Calculated properties

## an In vacancy near the interface of Al2O3 on In-terminated InP(001), 6.5 Å into the InP from interface 1, the upper cation-terminated (001) face of InP against Al2O3, at a site bonded to 4 P, Fermi level at the VBM of InP, against tetragonal In
HISS results
remark: one site in one model; a hybrid's energy for a metal is a doubtful reference; not checked against measurements
formation energy for a defect charge of -2: 6.78 eV
formation energy for a defect charge of -3: 8.11 eV

## conversion of surface-bound CH₃CH₂I to surface-bound C₂H₅ and one I adatom on Rh(111) with acac preadsorbed at an areal density of 1.9 nm⁻², 1.57 nm² cell, acac: acetylacetonate
harmonic transition-state theory on rev-vdW-DF2 results
remark: this method missed its lab check on clean surfaces' barriers
log₁₀ of the forward rate constant kf (s⁻¹) at 200 °C: 9.2
log₁₀ of the forward rate constant kf (s⁻¹) at 300 °C: 9.9
log₁₀ of the forward rate constant kf (s⁻¹) at 400 °C: 10.3
log10 of the reverse rate constant in s⁻¹ at 300 °C, per site at unit coverages: -2.6

## monoclinic HfO2 (space group P21/c), vacancy of Hf next to interstitial H, net spin 1 μB at charge -2 and 0 μB at charge -3
HSE06 results
remark: one charge is never the lowest (negative U); the carrier changes its orbital on the way; one vibration describes it poorly; the host also self-traps holes; from an extrapolated curve; such barriers missed their lab check, and real ones can be far lower
classical h⁺ capture barrier (CCD curve crossing, q_initial = -3): 0.03 eV

## short-circuited Cr(001)/BaTiO₃(001)/Cr(001) capacitor with a tetragonal P4mm film, 17 cation planes thick, ending in BaO, bcc Cr strained to fit the film, started as one domain, polarity named as it started, at the interface that the polarization points away from
r2SCAN+rVV10 results
remark: not checked against measurements; the film split into two opposed domains, so its polarization and field are only means
interfacial separation (outermost film cations to first electrode plane): 2.53 Å
Δz_buckling (first electrode layer): 0.40 Å
QTAIM charge per unit area on the closer half of the electrode: 2.09 e/nm²
average Bader charge of the film's outermost O atoms: -1.25 e
signed distance from the film's outermost cation plane to its outermost oxygen atom (outward positive): 0.57 Å

## the aqueous cleavage of the In-O bond of In(OH)2(H2O)-OIn(OH)2(H2O) (a cluster model of In2O3) by acid hydrolysis with H3O⁺, 3 further explicit waters, etchant at 1 mol/L, hydrolysis
r2SCAN-D4/SMD//B3LYP-D4 results
remark: this method missed its lab check; includes the metal's uptake of water; the metal may hold too few waters; forms with a further bridge, which can be much lower, were left out
free energy of the pre-reaction complex with respect to the isolated reactants at 25 °C: -102.0 kJ mol⁻¹
ΔGTS relative to the free reactants for In–O bond scission at 25 °C: -58.8 kJ mol⁻¹
ΔG of the product complex vs. separated reactants (25 °C): -74.1 kJ mol⁻¹

## zinc-blende GaAs (space group F-43m), Si on Ga's site next to Zn on Ga's site, charge 0, Cs symmetry, local vibrational mode: the 3rd highest of 3
r²SCAN results
ω_harm: 367 cm^-1
ω_harm (64-site cell, 1 k-point): 370 cm^-1
harmonic frequency with the defect's ²⁸Si replaced by ³⁰Si: 357 cm^-1

## amorphous In-Ga oxide (In:Ga = 1:5), Ga atom (bonded to 5 O; 2.71 Å from the defect) at interstitial H (charge -1; as a hydroxyl; nearest metals Ga at 2.6 Å, Ga at 2.6 Å, Ga at 2.7 Å, Ga at 2.8 Å and Ga at 3.0 Å)
r²SCAN results
remark: such values missed their lab check; a learned potential made the glass; metals trap two of the electrons, and in HSE06 such forms are almost never as stable as charge +1; includes a lasting rearrangement of the glass
NQCC C_Q for Ga-71: -15.4 MHz
electric field gradient asymmetry parameter: 0.56

## 3-atom bismuth nucleus on the surface of monolayer MoTe₂, lowest heaped or upright form
r2SCAN+rVV10 results
smallest Bi-Bi separation within the cluster: 2.81 Å
shortest interatomic distance to Te in the surface: 2.91 Å
Q_Bader of the cluster: 0.05 e
net spin magnetisation of the cluster by Hirshfeld partitioning: 0.6 μB
adhesion energy relative to the free cluster frozen in its supported geometry (positive = bound): 0.80 eV

## acid hydrolysis of the Ge–O bond in the GeO₂ cluster model Ge(OH)₃-OGe(OH)₃ by aqueous H₃O⁺, 2 further explicit waters, etchant at 1 mol/L, an alternative to the lowest path found, associative path
LC-ωPBE-D3(BJ)/SMD//B3LYP-D4 results
remark: this method missed its lab check; probably too high, as the hydronium must stay beside the bond
activation free energy at 25 °C (largest rise from the reactants or any earlier minimum): 59.4 kJ mol⁻¹

## Ge-I, F–vacancy complex (Fᵢ–V_Ge), at the measured lattice, charge -1, spin 1, about Cs symmetry, nucleus: Ge with 3 Ge at 2.47 to 2.53 Å, 3.36 Å from the atom with the most spin
r2SCAN on HSE06 geometries results
remark: the ground state is unsure; probably depends on the cell's size
Voronoi atomic spin population ρ: 0.156 electrons

## a parallel bilayer of MgCl2 on PtSe2 with its upper layer shifted 1/6 of the cell's long diagonal from AbC CaB stacking, sites lettered from the bottom, anions in capitals, strained to a common lattice, AbC AbC is at 1/3
r2SCAN+rVV10 results
remark: not checked against measurements
E − E(AbC AbC): 33.46 meV per unit cell
interlayer spacing d (between the facing atomic planes): 3.570 Å
change in electrostatic potential from the bottom vacuum to the top vacuum: 112.5 mV

## gaseous SiMe3(nBu), name: butyltrimethylsilane
G0W0@ωB97X-D3(BJ)//ωB97X-D3(BJ) results
binding energy of occupied level 13 counted down from the HOMO, degenerate levels counted once: 15.6 eV
binding energy of occupied level 14 counted down from the HOMO, degenerate levels counted once: 16.1 eV
binding energy of occupied level 15 counted down from the HOMO, degenerate levels counted once: 19.2 eV